Task: estimate the PET-MAD-S 1.6+D3(BJ) (machine-learned potential) result for trigonal ScAgMo2O8 (space group P-3m1, no. 164).
Answer: cell volume per atom 15.4 Å³ per atom

Task: estimate the DFT-r2SCAN result for orthorhombic ZrFe5B2 (space group Immm, no. 71) (FM spin arrangement).
Answer: unit cell dimension a 3.207 angstrom, unit-cell edge length b 6.585 angstrom, c lattice constant 8.474 angstrom, D_calc 7.276 g cm⁻³ and mean nearest-neighbor separation 2.231 angstrom

Q: What does r²SCAN+rVV10 give for trigonal HgB2C8N8 (space group P-3m1, no. 164) (external pressure of 1.5 GPa)?
A: The theoretical minimum direct band gap is 4.954 eV.

Q: What does MACE-MPA-0 (machine-learned potential) give for cubic Ba2IrPtS6 (space group Fm-3m, no. 225)?
A: The min. optical phonon freq. at Γ (imag. as negative) is -172.7 cm^-1.

Task: estimate the r²SCAN0 result for Al2SiO5 (space group Pnnm).
Answer: theoretical energy band gap 7.93 eV
Measurements on it find a band gap of 9.2 eV (andalusite, 300 K, normal-incidence specular reflectance).

Q: What does AM05 give for MoAs (space group Cmcm) (remark: doubtful: it includes the strain energy of another functional's geometry)?
A: The E_f is -0.14 eV/atom.

Q: What does PET-OMat-S (machine-learned potential) give for monoclinic Al4AsP3S8Se8 (space group C2, no. 5) (remark: without LO-TO splitting)?
A: The highest phonon wavenumber at q = 0 (without LO–TO splitting) is 526 cm^-1.

Task: estimate the DFT-PBEsol result for tetragonal Yb2PdPtSb2 (space group P-4m2, no. 115).
Answer: VRH Poisson's ratio 0.320, aggregate compressional wave velocity V_P 3.627 km s⁻¹, polycrystalline transverse sound velocity 1.864 km s⁻¹ and θ_D from the mean sound velocity 218.4 K